Computed values

- HgAl<sub>4</sub>As<sub>4</sub>Se (R3m, No. 160), lattice parameters set to HgGa<sub>4</sub>As<sub>4</sub>Se values: PET-OMAD-S+D3(BJ) (machine-learned potential) lowest optical phonon at the zone centre (negative if imaginary) 21.84 cm⁻¹
- BaPd3Au2 (P6/mmm): PET-OMat-S (machine-learned potential) shear modulus (Hill average) 38.93 GPa, Young's modulus (Hill average) 102.4 GPa, elastic constant C11 127.2 GPa, elastic constant C12 60.83 GPa, elastic constant C13 71.74 GPa, elastic constant C33 185.6 GPa
- Pd<sub>3</sub>In (Pm-3m, No. 221), [110] axis strained by +1.6%, remaining dimensions unchanged: DFT-HSE06 lowest optical phonon at the zone centre (negative if imaginary) 109.7 cm⁻¹
- Sc<sub>2</sub>SbO<sub>2</sub> (I4/mmm, No. 139): DFT-r2SCAN resistivity times mean free path, ρλ (along c) 2970 10⁻¹⁶ Ω m²
- LaAlSeS (Pm, No. 6): DFT-r2SCAN (remark: doubtful) hole mass (harmonic mean over directions) 1.105 m_e
- LaNi2PO (Cmcm): DFT-r2SCAN lowest optical phonon at the zone centre (negative if imaginary) 77.92 cm⁻¹
- Cd4SSe2Te (R3m), +2% biaxial strain in the (10-10) plane: DFT-r2SCAN volume 30.0 Å³/atom
- BaSc2O2 (I4/mmm): MACE-MPA-0 (machine-learned potential) elastic constant C44 15.44 GPa, Poisson's ratio (Hill average) 0.222, longitudinal speed of sound in a polycrystal 4.288 km/s, transverse speed of sound in a polycrystal 2.563 km/s, elastic Debye temperature 288.2 K
- Zr4Cu3In (P4/mmm): SevenNet-0 (machine-learned potential) elastic constant C44 50.06 GPa, Poisson's ratio (Hill average) 0.392, longitudinal speed of sound in a polycrystal 4.548 km/s, transverse speed of sound in a polycrystal 1.917 km/s, elastic Debye temperature 242.2 K
- CsNa<sub>2</sub>Bi (Pmmn, No. 59): rVV10 energy of formation -0.42 eV/atom
- InGa<sub>3</sub>SbAs<sub>3</sub> (Amm2, No. 38), pressure: 1 GPa: SevenNet-l3i5 (machine-learned potential) (remark: without LO-TO splitting) top optical phonon 219 cm-1
- SrHfP<sub>2</sub> (R-3m, No. 166): DFT-PBEsol elastic Debye temperature 346.9 K
- Ga<sub>3</sub>AlP<sub>2</sub>As<sub>2</sub> (Pmm2, No. 25): r²SCANh theoretical smallest direct gap 2.234 eV
- V<sub>2</sub>Nb<sub>2</sub>CN<sub>3</sub> (P4mm, No. 99), lattice parameters set to Ti<sub>2</sub>Nb<sub>2</sub>CN<sub>3</sub> values: DFT-r2SCAN mean distance to the nearest neighbour 2.089 Å, mean distance from the V site to its 6 nearest neighbours 2.155 Å
- BeZn3S4 (I-42m): r²SCAN+D3(BJ) hole mass (harmonic mean over directions) 0.449 m_e
- LaPbO2Br (I4mm): DFT-r2SCAN hole mass (harmonic mean over directions) 2.475 m_e
- CaMg<sub>2</sub>Sb<sub>2</sub> (P-3m1, No. 164), (0001) in-plane biaxial strain of +3%: PET-OMat-S (machine-learned potential) energy relative to the unstrained cell 13.84 meV/atom, mean in-plane stress, positive in tension 2.434 GPa
- Al4N2PAs (R3m): DFT-r2SCAN volume 15.5 Å³/atom
- InAlP<sub>2</sub> (P-4m2, No. 115), (001) in-plane biaxial strain of +2%: DFT-r2SCAN (remark: without LO-TO splitting) top optical phonon 401 cm-1
- MgSc<sub>2</sub>Hf (P4/mmm, No. 123): DFT-PBEsol phonon-limited resistivity at 300 K 56.2 μΩ cm
- KTaO<sub>3</sub> (Pm-3m, No. 221): QSGW theoretical band gap 4.58 eV; vs measured: band gap 3.5 eV (perovskite, approximate)
- ordered TiTa0.5Nb0.5Cu4 (C2/m), under biaxial strain of +2% in the (010) plane: HLE17 theoretical band gap 0.00 eV
- LiRh2Si (Immm): DFT-PBEsol theoretical band gap 0.00 eV
- Ga<sub>3</sub>AlSbAs<sub>3</sub> (P3m1, No. 156): SevenNet-l3i5 (machine-learned potential) lowest optical phonon at the zone centre (negative if imaginary) 43.02 cm⁻¹
- ScAgSSe (Cm, No. 8), (010) in-plane biaxial strain of -3%: WC theoretical smallest direct gap 1.292 eV
- AuGaS2 (I-42d): DFT-HSE06 theoretical band gap 1.00 eV
- Al<sub>3</sub>Ge (Pm-3m, No. 221): vdW-DF2 (remark: doubtful) mean Fermi velocity 9.040 10⁵ m/s
- Pb<sub>2</sub>Ge<sub>2</sub>STe<sub>3</sub> (R3m, No. 160): DFT-r2SCAN hole mass (harmonic mean over directions) 0.404 m_e
- TlPbTeBr (R3m, No. 160): DSH theoretical smallest direct gap 1.540 eV
- BaSr<sub>2</sub>Bi<sub>2</sub> (P-3m1, No. 164): DFT-PBEsol bulk modulus 26 GPa
- LaThN<sub>2</sub>I (P2<sub>1</sub>/m, No. 11), pressure: 3 GPa: HISS+SOC theoretical band gap 3.14 eV
- In<sub>2</sub>AlGa<sub>3</sub>As<sub>6</sub> (P1, No. 1), lattice parameters set to In<sub>2</sub>AlGa<sub>3</sub>P<sub>6</sub> values: SOGGA11 theoretical band gap 0.75 eV